When the intrinsic SF on (111) in ruthenium metal (Ru) [Fm-3m, no. 225] (2% biaxial compressive strain in the plane) is calculated with RPBE on r2SCAN geometries (remark: not checked against measurements), the planar fault energy is -402 mJ/m².

When adsorbed MoO₂Br₂ + adsorbed H → adsorbed MoO₂Br + adsorbed HBr on Si-terminated Mo₃Si(110) is calculated with RPBE//rev-vdW-DF2 (remark: this method puts whole depositions too far uphill), the reaction energy with each species adsorbed separately is 0.60 eV.

We ran HSE06 on r2SCAN geometries on a Zn atom (bonded to 3 O; to 4 O without the defect; 2.28 Å from the defect) at an O vacancy (charge +2; the missing O was bonded to 1 In and 3 Zn; nearest metals In at 2.0 Å, Zn at 2.0 Å, Zn at 2.3 Å, Zn at 3.1 Å and Zn at 3.2 Å) in a-InGaZnO₄ (low density, 4.75 g/cc) (remark: such values missed their lab check; a learned potential made the glass) and found that its C_Q (e²qQ/h) of ⁶⁷Zn is 45.1 MHz.

We ran RPBE on S at the Ir(111)/α-Al₂O₃(0001) coincidence interface with Al-terminated α-Al₂O₃ (1 solute per 0.77 nm², 3:1 surface unit cell match, twist angle 30°, Al₂O₃ strain -1.1% and -1.1%) (remark: the same calculation in r2SCAN missed its lab check; an idealized interface, with no sites tried inside the Al2O3; the cell's two interfaces act on each other across the thin layer) and found that its Δ(2γ_int) per solute atom in the Rice-Wang model, solute on the Ir fracture surface (negative = embrittling) is -3.25 eV.

When a Si atom (in Cl5Si2; bonded to 3 Cl and Si) of reacted Si2Cl6 (split into Cl5Si2 (on Si) and Cl (on Si)) on clean (100) surface of silicon with p(2×2) ordering of buckled dimers (at a coverage of 0.85/nm²) is calculated with PBEsol ΔSCF on r2SCAN+rVV10 geometries (remark: not checked against measurements; other products may be lower), the ΔBE(Si 2p3/2) vs. Si bonded to 3 Cl and Si in Si₂Cl₆(g) is -1.39 eV.

We ran HISS + transition-state theory with a kT/h prefactor on DB_Si (Ge2O back-bond configuration) near the Si₀.₇₅Ge₀.₂₅(001)/SiO₂/HfO₂ interface (Si₀.₇₅Ge₀.₂₅ at the in-plane lattice constant of Si) (0.4 Å into the Si0.75Ge0.25 from interface 4, the lower (001) face of Si0.75Ge0.25 against SiO2, total charge +1, reaction: Si-H + H on an anion → bare Si + H2) (remark: one path at one site in one model; the reactants have a lower arrangement; the same calculation in HSE06 missed its lab check) and found that its log10 of the ZPE-corrected forward rate constant in s⁻¹ at 125 °C is 2.3 and its log10 of the ZPE-corrected forward rate constant in s⁻¹ at 400 °C is 6.9.

When gaseous Zn(SMe) (name: (methanethiolato)zinc) is calculated with B2GP-PLYP-D3(BJ)//ωB97X-D3(BJ) (remark: not checked against measurements), the vertical ionisation energy (VIE) is 7.80 eV, the adiabatic ionisation potential (AIP) is 7.75 eV, the vertical first electron affinity is 1.40 eV, the adiabatic electron affinity (AEA) is 1.63 eV and the vertical detachment energy of the anion is 1.88 eV.

When one N2 molecule in Si₂₇C₁₈O₄₅H₅₄ supercell representing low-k OSG (SiCOH) with 2 terminal methyls per 3 Si (single-cell bottleneck, center-to-nearest-atom distance 2.03 Å in the pristine glass, closest approach 2.57 Å between N and H) is calculated with transition-state theory on r2SCAN+rVV10 (remark: not checked against measurements; the glass is a bond-switching model; what the saddle joins is unconfirmed; one of the path's saddles is unconfirmed, so the barrier may be too low; the top is approximate, as no saddle converged; uncertain by an order of magnitude or more; a real film may be far more permeable), the log_10 of the 25 °C dilute-gas permeability through that cell, expressed in mol s⁻¹ m⁻¹ Pa⁻¹ is -15.4, the log_10 of the 200 °C dilute-gas permeability through that cell, expressed in mol s⁻¹ m⁻¹ Pa⁻¹ is -14.9 and the log_10 of the 400 °C dilute-gas permeability through that cell, expressed in mol s⁻¹ m⁻¹ Pa⁻¹ is -14.5.

We ran binary-encounter-Bethe (BEB) theory on Hartree-Fock orbitals with an ωB97M-V threshold on gaseous Li(Me-amd) (name: (N,N'-dimethylacetamidinato)lithium) (remark: not checked against measurements) and found that its σ_ion (total, electron impact, 8 eV) is 0.332 Å², its σ_ion (total, electron impact, 10 eV) is 0.864 Å², its σ_ion (total, electron impact, 12 eV) is 1.64 Å², its σ_ion (total, electron impact, 15 eV) is 3.17 Å², its σ_ion (total, electron impact, 20 eV) is 6.68 Å² and its σ_ion (total, electron impact, 30 eV) is 11.7 Å².

When W in an interstitial position in monoclinic hafnia [P2₁/c, no. 14] (charge +1, spin 1/2, about C1 symmetry, nucleus: Hf with 7 O at 2.07 to 2.31 Å and 1 W at 2.59 Å, 2.59 Å from the atom with the most spin) is calculated with DD-PBE0 on HSE06 geometries (remark: hardly checked against measurements for such a metal; the isotropic part lacks core polarization), the A_iso(¹⁷⁷Hf) is 3.81 MHz and the ¹⁷⁷Hf anisotropic hyperfine parameter b (A∥ = a + 2b) is 1.24 MHz.

We ran r2SCAN+rVV10 on the reaction Si-O + HCl → Si-Cl + H-O of one molecule with one Si-O bond in amorphous silicon oxycarbide with 9% C and no H (modelled as Si42C10O64) (at one 1.63 Å bond picked as typical, with the attacked Si bonded to 4 O, and the leaving O to 2 Si at an angle of 134° to the bond, in the product) (remark: the glass is a bond-switching model; the attacked bond doesn't fully break) and found that its Si–O distance (attacked atom to leaving atom) is 2.11 Å, its Si(attacked)–Cl(molecule) distance is 2.09 Å, its separation of the migrating hydrogen from the molecule-derived chlorine is 2.75 Å and its interatomic distance between the departing O and the migrating H is 0.98 Å.

When a Zn atom (neighbours O at 1.87, 1.96 and 1.99 Å; nearest metal Zn at 2.73 Å; 4.22 Å from the defect) at an O vacancy holding one H (charge 0; as H on metal; the missing O was bonded to 1 Ga and 2 Zn; nearest metals Ga at 1.8 Å, Zn at 2.1 Å, Zn at 2.7 Å, Zn at 2.8 Å and Zn at 3.7 Å) in a-In–Ga–Zn–O with cation ratio In:Ga:Zn = 1:1:2 is calculated with HSE06 on r2SCAN geometries (remark: not checked against measurements; a learned potential made the glass; it may ionize in a larger cell; the isotropic part lacks core polarization; this form is never the stable one in HSE06), the isotropic ⁶⁷Zn hyperfine coupling constant is 130 MHz, the ⁶⁷Zn hyperfine tensor eigenvalue closest to zero is 121 MHz, the zinc-67 principal hyperfine parameter A of intermediate magnitude is 125 MHz and the principal ⁶⁷Zn HFCC (largest in magnitude) is 144 MHz.